Simulation summary

W3Ge2Si4 (C2/m), (100) surface, 11.9 Å film by PET-OMAD-S (machine-learned potential) → surface energy σ 2.7 J/m2
GeSiO4 (Cmmm), (010) surface, 6.2 Å film by DFT (PBE) → surface energy σ 0.6 J/m2
tetragonal Zr₂Fe (I4/mcm), (101) surface plane, slab thickness = 6.3 Å by DFT-LDA (remark: doubtful: it includes the strain energy of another functional's geometry) → surface energy σ 2.1 J/m2
Nb₂AlC MAX phase (P6₃/mmc), (101̄0) surface plane, slab thickness = 8.1 Å by DFT (PBE) → surface energy σ 2.8 J/m2
delta-WN (P-6m2), (11-20) surface, 7.2 Å film by revPBE (remark: doubtful: it includes the strain energy of another functional's geometry) → surface energy σ 1.7 J/m2
tetragonal tungsten silicide, (110) surface plane, slab thickness = 9.1 Å by DFT (PBE) → surface energy σ 2.2 J/m2
rhombohedral PdHfO₃ (R3̄), (112̄0) surface plane, slab thickness = 11.0 Å by DFT (PBEsol) (remark: doubtful: it includes the strain energy of another functional's geometry) → surface energy σ 0.1 J/m2
φ-AgIn₂, (101) surface plane, slab thickness = 6.7 Å by DFT (PBEsol) (remark: doubtful: it includes the strain energy of another functional's geometry) → surface energy σ 0.7 J/m2
monoclinic Bi₃SbSeTe₅ (Cm), (010) surface plane, slab thickness = 6.5 Å by PBE+D3 (remark: doubtful: it includes the strain energy of another functional's geometry) → surface energy σ 0.5 J/m2
In2AlP3 (P-3m1), (10-10) surface, 6.5 Å film by DFT (PBE) (remark: doubtful: it includes the strain energy of another functional's geometry) → surface energy σ 0.4 J/m2
L12 Pd₃Sn, (111) surface plane, slab thickness = 4.7 Å by DFT (PBE) → surface energy σ 1.1 J/m2
orthorhombic AuCuSn₂ (Imm2), (010) surface plane, slab thickness = 5.2 Å by PET-OMat-S (machine-learned potential) → surface energy σ 0.8 J/m2
monoclinic Nb₂CN (C2/m), (100) surface plane, slab thickness = 6.7 Å by RPBE (remark: doubtful: it includes the strain energy of another functional's geometry) → surface energy σ 1.3 J/m2
ZrTiO4 (C2/m), (001) surface, 12.9 Å film by AM05 (remark: doubtful: it includes the strain energy of another functional's geometry) → surface energy σ 1.2 J/m2
rhombohedral CdZnSeTe (R3m), (112̄0) surface plane, slab thickness = 15.3 Å by PET-OMAD-S (machine-learned potential) → surface energy σ 0.3 J/m2
B27-titanium monoboride, (001) surface plane, slab thickness = 6.8 Å by MACE-MPA-0 (machine-learned potential) → surface energy σ 3.0 J/m2
In2O3 (C2/m), (100) surface, 5.8 Å film by DFT (r2SCAN) → surface energy σ 0.9 J/m2
hexagonal indium metal (P6₃/mmc), (0001) surface plane, slab thickness = 5.4 Å by DFT (PBEsol) → surface energy σ 0.4 J/m2 [experimental value: In (I4/mmm): mean surface energy 0.63 J/m² (generally measured just below the melting point)]
ThCr2Si2-type BaRu₂As₂ (I4/mmm), (101) surface plane, slab thickness = 3.9 Å by DFT (PBEsol) → surface energy σ 1.4 J/m2
orthorhombic ZrTiSi₄ (F222), (110) surface plane, slab thickness = 6.4 Å by DFT (PBE) → surface energy σ 2.0 J/m2
R-manganese(IV) oxide, (100) surface plane, slab thickness = 13.6 Å by PBE+U (remark: not the ground state; doubtful: it includes the strain energy of another functional's geometry) → surface energy σ 1.2 J/m2
D019 MoCo₃, (0001) surface plane, slab thickness = 8.2 Å by DFT (PBE) → surface energy σ 2.6 J/m2
CrB-type strontium monosilicide, (001) surface plane, slab thickness = 12.1 Å by SevenNet-0 (machine-learned potential) → surface energy σ 0.5 J/m2
rock-salt HfN (Fm-3m), (001) surface, 13.6 Å film by DFT (PBE) → surface energy σ 1.5 J/m2
rocksalt yttrium(III) nitride (Fm3̄m), (001) surface plane, slab thickness = 17.2 Å by DFT (r2SCAN) → surface energy σ 1.1 J/m2
trigonal Cd₂Zn₂S₃Te (P3m1), (112̄0) surface plane, slab thickness = 6.1 Å by DFT (r2SCAN) (remark: doubtful: it includes the strain energy of another functional's geometry) → surface energy σ 0.3 J/m2
thortveitite-type cadmium diarsenate (C2/m), (110) surface plane, slab thickness = 16.7 Å by MACE-MPA-0 (machine-learned potential) → surface energy σ 0.4 J/m2
tetragonal Ga₄AlP₅ (I4̄m2), (100) surface plane, slab thickness = 5.8 Å by PBE+D3(BJ) (remark: doubtful: it includes the strain energy of another functional's geometry) → surface energy σ 1.1 J/m2
orthorhombic NbMo (Cmmm), (100) surface plane, slab thickness = 11.3 Å by SevenNet-l3i5 (machine-learned potential) → surface energy σ 2.5 J/m2
tetragonal RuCuAl₄ (I422), (100) surface plane, slab thickness = 5.9 Å by DFT (PBEsol) → surface energy σ 1.9 J/m2
3C-metallic silver, (001) surface plane, slab thickness = 12.2 Å by SCC-DFTB (tight binding) → surface energy σ 1.2 J/m2 [experimental value: Ag (Fm-3m): mean surface energy 1.12 J/m² (at the melting point)]
orthorhombic diniobium pentoxide (Pmmn), (010) surface plane, slab thickness = 6.4 Å by SevenNet-0+D3(BJ) (machine-learned potential) → surface energy σ 0.8 J/m2